DFT results

Compound	Symmetry	System	Method	Remark	Result
Ge-O bond breaking by HF(aq) plus H3O⁺(aq) in GeO2 modeled as a GeCl2(OH)-OGeH3 cluster	-	3 additional explicit water molecules, 1 M preassociated etchant, associative pathway	r2SCAN-D4/SMD//B3LYP-D4	this method missed its lab check; the change with temperature is unreliable	log10 of the Eyring rate per bond in s⁻¹ (80 °C, 1 mol/L of preassociated etchant) 5.3
antipolar orthorhombic (Pbca) HfO2 with Y on 12.5% of the cation sites and Nb on 12.5% of the cation sites	-	stress-free, one quasi-random Hf24Y4Nb4O64 cell	r2SCAN+rVV10	not checked against measurements	energy relative to the polar Pca21 phase -14.7 meV per formula unit
bare copper(111)	-	reaction Hf(MeCp)2Me(OMe) → Hf(MeCp)2(OMe)* + Me* (Hf(MeCp)2Me(OMe) = methoxo(methyl)bis(methylcyclopentadienyl)hafnium) at a full inhibitor layer of acetic acid (bound by AcOH → C2H3O2* + ½ H2; 6.7 per nm²), less one molecule per cell,, A = 1.48 nm² per cell	rev-vdW-DF2//r2SCAN+rVV10	not checked against measurements; an unconfirmed saddle; the inhibitors move aside, over an unknown barrier	transition-state energy (relative to the separated reactants) 1.02 eV; activation barrier (from the adsorbed state) 1.60 eV; shift of the transition-state energy by the inhibitor (inhibited less uninhibited surface, each at its best site) 1.31 eV
gas-phase electron-impact dissociative ionization WO2H + e⁻ → O⁺ + W(O)H + 2e⁻	-	-	PBE0-D3(BJ)//ωB97X-D3(BJ)	not checked against measurements	thermochemical threshold energy at 0 K 21.00 eV
the gas-phase dissociative ionization e⁻ + IrI4 → IrI3⁺ + I + 2 e⁻	-	-	r2SCAN-D4//ωB97X-D3(BJ)	not checked against measurements; includes a large, rough spin-orbit shift; a ground state's spin is unsure	thermochemical threshold energy at 0 K 9.89 eV
surface reaction CH3N(CH2)CH2CH(CH3)O* → CH3CH(O)CH2N(CH2)CH2* + H* on the Ni-terminated δ-Ni2Si(100) surface (axes b < a < c)	-	-	harmonic transition-state theory on optB88-vdW//rev-vdW-DF2	the same calculation in rev-vdW-DF2 missed its lab check on barriers	log10 of the forward rate constant in s⁻¹ (200 °C) 6.3; log10 of the forward rate constant in s⁻¹ (300 °C) 7.5; log10 of the forward rate constant in s⁻¹ (400 °C) 8.3; log10 of the backward rate constant in s⁻¹ (300 °C, per site at unit coverages) 7.9
oxygen-deficient antipolar Pbca ZrO2 with cation fractions of 6.25% La and 6.25% Ga compensated by vacancies at 3.12% of the oxygen positions	-	fully relaxed, single Zr28La2Ga2O62 SQS	DFT (LDA)	not checked against measurements	shortest edge of the pseudocubic cell 5.034 Å; middle edge of the pseudocubic cell 5.079 Å; longest edge of the pseudocubic cell 5.173 Å
a-Si3N4 with 4.3 NH2/nm² and 4.3 NH/nm²	-	reaction [C2H3O2]* + HfCp(NMe2)3 → NMe2* + [C2H3O2]Hf(C5H5)(NMe2)2 (HfCp(NMe2)3 = (cyclopentadienyl)tris(dimethylamido)hafnium) at a full inhibitor layer of acetic acid (bound by AcOH + NH2* → C2H3O2* + NH3; 4.3 per nm²), less one molecule per cell,, A = 1.16 nm² per cell	r2SCAN+rVV10	not checked against measurements; its edge-sharing tetrahedra may be unusually reactive; one patch of a glass that a learned potential made; the separated products may be too high; the slab has a lower form	reaction energy (from the separated reactants to the separated products) -0.90 eV
gas-phase reaction Al(CH3)Br2 → AlBr + CH3Br	-	-	r2SCAN+rVV10//PBE0-D3(BJ)	the same calculation in ωB97M-V missed its lab check on main-group barriers	activation enthalpy at 298 K (one step) 395.2 kJ/mol
cleavage of iodine from surface-bound AlH2I, with AlH2 and I both staying adsorbed, on θ-CuAl2(001) terminated by aluminum	-	-	optB88-vdW//rev-vdW-DF2	this method puts whole depositions too far uphill	reaction energy (each species adsorbed separately) -0.04 eV
bare W(110)	-	reaction Hf(MeCp)2Me2 → HfC13H15* + H* + H* + CH3* (in which further bonds part too; Hf(MeCp)2Me2 = dimethylbis(methylcyclopentadienyl)hafnium), 1.13 nm² cell, gas at 10 Pa	transition-state theory on r2SCAN+rVV10	this method missed its lab check on sticking probabilities; a higher saddle may lie on the way; crowded by its periodic images; other bonds change too; with estimated vibrations	log10 of the reverse rate constant in s⁻¹ (250 °C) -13.5; log10 of the reaction probability per collision (250 °C) 0.0
vacancy-compensated La-doped Pca2₁ ZrO2 (La on 6.25% of cation sites, vacancies on 1.56% of O sites) with the dopants filling adjacent cation planes normal to b in turn	-	unstressed Zr30La2O63 supercell, single-domain, long axis labelled 1, positive 3 along the polarization relative to the fluorite parent phase	r2SCAN+rVV10	not checked against measurements	elastic constant C44 83 GPa; elastic constant C55 76 GPa; elastic constant C66 108 GPa
titanium disilicide	Fddd	0.2 at.% Ti-rich, lattice parameters ordered a < b < c	PBEsol + dilute-defect thermodynamics	the same calculation in r2SCAN missed its lab check on diffusion in compounds	effective activation energy at 300 °C of diffusion by the Si vacancy, formation plus migration (along c) 2.63 eV; effective activation energy at 300 °C of diffusion by the Ti vacancy, formation plus migration (along c) 8.05 eV; effective activation energy at 300 °C of diffusion by the Si interstitial, formation plus migration (along c) 3.67 eV; effective activation energy at 300 °C of diffusion by the Ti interstitial, formation plus migration (along c) 3.34 eV
the reaction CH2NH* → CHNH* + H* on Al/Co-terminated CoAl(110)	-	-	harmonic transition-state theory on optB88-vdW//rev-vdW-DF2	the same calculation in rev-vdW-DF2 missed its lab check on barriers	log10 of the forward rate constant in s⁻¹ (200 °C) 12.9; log10 of the forward rate constant in s⁻¹ (300 °C) 13.0; log10 of the forward rate constant in s⁻¹ (400 °C) 13.0; log10 of the backward rate constant in s⁻¹ (300 °C, per site at unit coverages) 7.4; log10 of the reaction probability per collision from the gas (300 °C) 0.0
an isolated pair of neutral Ga and Sn atoms	-	lowest electronic state found, relative to the separate atoms	scalar-relativistic r2SCAN	not checked against measurements	interaction energy (0.7 Å apart) 729.3 eV; interaction energy (0.8 Å apart) 449.7 eV; interaction energy (0.9 Å apart) 279.0 eV; interaction energy (1 Å apart) 171.8 eV; interaction energy (1.1 Å apart) 106.6 eV; interaction energy (1.2 Å apart) 67.09 eV
gaseous CI2	-	-	ωB97M-V//PBE0-D3(BJ)	-	energy of the triplet relative to the singlet 34.6 kJ/mol